First-principles data

We ran PBEsol on the (11-20) surface of V2IrC (space group R3m) (8.5 Å film) and found that its density of states N(E) averaged over approximately E_F ± 0.2 eV is 0.860 states/eV per atom.
When La5RuSe4 (space group I4/m) is calculated with PET-OMAD-S (machine-learned potential) (remark: without LO-TO splitting), the highest-frequency Γ mode without LO–TO splitting is 162 cm⁻¹.
We ran SevenNet-l3i5 (machine-learned potential) on a neutral vacancy on the phosphorus sublattice (site 3 of 3) in TaNb7As3P5 (space group C2) (32-atom cell, chemical potentials of the pure elements) and found that its formation energy is 3.51 eV.
When KNaLi4Ag2I8 (space group Cm) is calculated with PET-MAD-S 1.6 (machine-learned potential), the volume is 37.0 Å³ per atom.
When La2CuAuIn6 (space group Amm2) is calculated with r²SCAN, the volume is 24.7 Å³ per atom.
We ran PBEsol on Pt2CuGa (space group Fmmm) and found that its volume is 13.7 Å³ per atom.
We ran DD-r²SCANH on SeO3 (space group R-3c) and found that its computed electronic band gap is 2.14 eV.
We ran PBEsol on the (110) face of Fe4Rh5Zn (space group P4/mmm) (6.3 Å thin film) and found that its electron work function is 4.97 eV.
We ran r²SCAN on the (100) surface of VW8 (space group I4/mmm) (9.4 Å film) and found that its computed electronic band gap is 0.00 eV.
When nickel-site copper (site 1 of 5) in Fe3CoNi12 (space group P4/mmm) (doped with 8.33% copper) is calculated with LDA, the density of states N(E) averaged over approximately E_F ± 0.4 eV is 1.153 states/eV per atom, the spin polarization P close to the Fermi level is -64.34 %, the net μ_spin per cell is 16.57 μB and the largest local magnetic moment (spin contribution) is 2.739 μB.
We ran PBEsol+DMFT on Zr2TiVS8 (space group P-3m1) and found that its largest paramagnetic-state d-shell local moment at long times is 0.963 μB and its max. instantaneous d moment is 1.909 μB.
We ran HSE06 on the (001) face of YAl3O6 (space group C2/c) (10.2 Å thin film) and found that its γ_surf is 1.45 J/m2.
We ran HSE06 on Ge substituting for In (next to 3 Cu and 7 Ni) in Ni5Cu3In4 (space group P2/m) (1 in 8) and found that its density of states N(E) averaged over approximately E_F ± 0.4 eV is 0.343 states/eV per atom.
We ran HSE06+D3 on an isolated sheet of SbAsTe3 (space group C2/m) (2 layers thick) and found that its cleaving energy is 0.32 J/m2.
When Mg6ZnIn2 (space group P-62m) is calculated with HSE06, the volume is 21.8 Å³ per atom.
We ran HSE06 on the (010) face of Pd4CuSn (space group C2/m) (17.2 Å thin film) (remark: doubtful: it includes the strain energy of another functional's geometry) and found that its γ_surf is 1.34 J/m2.